Computed values

* gas-phase protolytic ligand exchange between HfCl4 and CH3CH(CH3)OH forming Hf(CH3CH(CH3)O)Cl3 and HCl: ωB97M-V//ωB97X-D3(BJ) (remark: this method missed its lab check on transition metals' reaction enthalpies) ΔH_rxn at 298 K -11.9 kJ/mol, ΔG_r at 1 bar and 100 °C -10.5 kJ/mol, ΔG_r at 1 bar and 200 °C -9.3 kJ/mol, ΔG_r at 1 bar and 300 °C -8.0 kJ/mol, ΔG_r at 1 bar and 400 °C -6.8 kJ/mol
* Ru(0001) (clean), band of the symmetric Ru-N stretch of N bonded to two C and two Ru (mixed with the motion of the slab's own bonds; one mode per cell) at the reacting site before the step NMe2* → MeN=CH2* + H* (earlier: NMe2 is adsorbed alone), computational cell 1.0 nm² in area: rev-vdW-DF2 (remark: such values missed their lab check in r2SCAN+rVV10) ν̃_harm 308 cm-1
* SiH3CH3* → SiH2CH3* + H* on Ni/Si-terminated NiSi(111) with 0.6 iPr-dad per nm², 1.54 nm² cell, iPr-dad: 1,4-diisopropyl-1,4-diazabutadiene: rev-vdW-DF2 (remark: this method missed its lab check on clean surfaces' barriers; an adsorbed state may be short-lived; the saddle is mainly another motion than the bond's breaking) activation barrier relative to the adsorbed reactant 0.22 eV
* amorphous Al2O3 surface with F at an areal density of 7.2 atoms/nm², O atom (bonded to H and O; donating an H bond to F) of intact adsorbed H2O2, surface coverage 0.90 nm⁻²: HSE06 ΔSCF on r2SCAN+rVV10 geometries (remark: its lab check passed, but had no case like this; one small patch, and a learned potential made the glass; the surface is metastable, as it has a lower form; a bond of the surface opens; less sure, as electrons probably drifted into a level that the hole pulls down) O 1s BE (vs. E_vac of the adsorbate-free surface, one-point calibration to experiment) 541.32 eV, O 1s core-level shift with respect to the substrate line 3.61 eV
* amorphous In-Zn oxide (In:Zn = 2:1), O atom (bonded to 2 In and 1 Zn; to 3 In without the defect; 2.48 Å from the defect) at an O vacancy (charge +2; the missing O was bonded to 2 In and 2 Zn; nearest metals Zn at 2.0 Å, In at 2.2 Å, Zn at 2.3 Å, In at 2.4 Å and In at 3.6 Å): LAK on r2SCAN geometries (remark: such values missed their lab check; a learned potential made the glass; includes a lasting rearrangement of the glass) ¹⁷O quadrupole coupling C_Q (eQV_zz/h) -3.72 MHz
* the aqueous cleavage of the Si-Si bond of Si(OH)3-Si(SiH3)2GeH3 (a cluster model of SiGe) by HF2⁻, 3 further explicit waters, etchant at 1 mol/L, associative path: ωB97M-V/SMD//B3LYP-D4 (remark: this method missed its lab check) Gibbs free energy barrier at 25 °C (largest rise from the reactants or any preceding minimum) 34.2 kJ/mol, base-10 logarithm of the per-bond Eyring rate in s⁻¹ at 25 °C and an etchant concentration of 1 mol L⁻¹ 6.8, log10 of the dilute-limit bimolecular TST rate constant per bond in M⁻¹ s⁻¹ at 25 °C 6.8
* the reaction SiH4* → SiH3* + H* on Mo(110) precovered with 1.7 acac per nm², 1.75 nm² cell, acac: acetylacetonate: r2SCAN+rVV10//rev-vdW-DF2 (remark: not checked against measurements; the layer rearranges into a higher form than its reference, and a lower one may exist; an adsorbed state may be short-lived; it may split as it lands; the search may have missed a lower arrangement of the layer) reaction energy with each species adsorbed separately -0.63 eV
* amorphous In-Ga-Zn-O (In:Ga:Zn = 2:1:3), O atom (bonded to 4 Zn; 3.29 Å from the defect) at an O vacancy (charge +2; the missing O was bonded to 2 In and 2 Zn; nearest metals Zn at 1.8 Å, In at 2.6 Å, Zn at 2.6 Å, In at 2.7 Å and In at 3.4 Å): r2SCAN meta-GGA (remark: not checked against measurements; a learned potential made the glass; includes a lasting rearrangement of the glass; without the cell's charged background, about 0.2 eV higher per unit of positive charge; with the core hole its sign may differ) O 1s binding energy shift in the initial-state approximation, relative to the O mean in the pristine film -0.28 eV, change in the atom's initial-state O 1s binding energy on introducing the defect -0.32 eV
* complex of one oxygen vacancy and 2 hydrogen atoms near the interface of amorphous Al2O3 with the β-Ga2O3(-201) substrate, at a depth of 3.1 Å in amorphous Al2O3 from interface 1: HISS (remark: one site in one model; a lower structure may be missing; its depth differs with its charge; not checked against measurements) binding energy of 2 H relative to free atoms (positive = bound), in charge state +2 before and after 4.68 eV, binding energy (positive if bound) relative to 2 free H atoms (Fermi level at the CBM of β-Ga2O3) 4.68 eV
* monoclinic zirconia (P21/c, #14), pair made of Si substituting for Zr and Ca substituting for Zr, charge -1, spin 1/2, about C1 symmetry, nucleus: Zr with 7 O at 2.03 to 2.24 Å, 2.22 Å from the atom with the most spin: HSE06 hybrid DFT (remark: this charge is never the stable one; the isotropic part is numerically unsure by about 3 MHz; the isotropic part lacks core polarization) ⁹¹Zr hyperfine interaction tensor eigenvalue closest to zero 6.86 MHz, intermediate-magnitude principal value of the ⁹¹Zr hyperfine tensor 6.99 MHz, ⁹¹Zr hyperfine interaction tensor eigenvalue of greatest magnitude 8.20 MHz
* gas-phase dissociation Sn(hmds)(OH) → Sn(hmds) + OH, hmds: bis(trimethylsilyl)amido: B2GP-PLYP-D3(BJ)//ωB97X-D3(BJ) (remark: not checked against measurements) BDE at 0 K 4.00 eV
* β-Si3N4(0001) with NH2 and NH coverages of 6.0 and 6.0 nm⁻², band of the antisymmetric N-H stretch of NH2 bonded to Hf and Si (one mode per cell) at the reacting site after the step N-Hf(NH2)(NMe2)2* + NH3 → N-Hf(NH2)2(NMe2)* + HNMe2 (earlier: Hf(NMe2)4 binds at N-H and loses NMe2 as HNMe2, then NH3 replaces the grafted group's NMe2 with NH2, releasing HNMe2), computational cell 1.5 nm² in area: rev-vdW-DF2 (remark: not checked against measurements; the product may have lower forms) integrated IR absorption intensity per cell, polarised along the surface normal 0.1 km/mol